Calculations on a scandium-on-lead substitution in Ga3Pb3Ge2SbO14 (space group P321) (1-in-6 replacement) with DFT (r2SCAN) yield a substitution energy of -3.17 eV.

With DFT (PBEsol), we obtain for C substituting for N in BN (space group F-43m) (1 in 27) a substitution energy of 4.73 eV.

Calculations on a molybdenum-on-rhodium substitution (12-fold site) in Al5Rh2 (space group P6_3/mmc) (1-in-8 replacement) with vdW-DF2 (remark: doubtful: it includes the strain energy of another functional's geometry) yield a substitution energy of 2.07 eV.

With SevenNet-l3i5 (machine-learned potential), we obtain for Fe substituting for Cu (site 1 of 4) in Mg3ZrCu8 (space group P3m1) (1 in 24) a substitution energy of 0.76 eV.

Calculations on a germanium-on-carbon substitution in Ti3SiCN (space group P-3m1) (1-in-8 replacement) with DFT (r2SCAN) yield a substitution energy of 4.64 eV.

With MACE-MPA-0 (machine-learned potential), we obtain for Rb substituting for Ba in BaPtAuAs2 (space group Cmme) (1 in 6) a substitution energy of 2.11 eV.

With TM, we obtain for a niobium-on-silicon substitution in β-Y2Si2O7 (1-in-6 replacement) (remark: doubtful: it includes the strain energy of another functional's geometry) a substitution energy of 2.73 eV.

Calculations on a phosphorus-on-nitrogen substitution (next to 1 Hf and 5 Ti) in ordered Hf0.25Zr0.5Ti1.25N (space group Pmm2) (1-in-12 replacement) with DFT (PBEsol) yield a substitution energy of 2.29 eV.

Calculations on a niobium-on-tantalum substitution in VTaHfSi6 (space group P2) (1-in-4 replacement) with hybrid DFT (HSE06) yield a substitution energy of -0.23 eV.

Calculations on a tellurium-on-titanium substitution in ramsdellite-type TiO2 (1-in-16 replacement) with r2SCAN+rVV10 yield a substitution energy of 7.79 eV.

Calculations on a germanium-on-antimony substitution (9-fold site) in Pd2Sb (space group Cc) (1-in-12 replacement) with DFT (r2SCAN) yield a substitution energy of -0.01 eV.

Calculations on Hg substituting for Zn in stannite Cu2ZnSiTe4 (space group I-42m) (1 in 4) with hybrid DFT (HSE06) (remark: doubtful: it includes the strain energy of another functional's geometry) yield a substitution energy of 0.65 eV.